Calculated properties

The neutral point defect V$_{Al}$ (next to 4 As) in Al$_6$As$_5$P (#21) (48-atom cell) was studied in TASK, where its calculated largest energy gap near the Fermi level equals 1.583 eV and its calculated energy separation between the highest filled and lowest empty states equals 0.420 eV.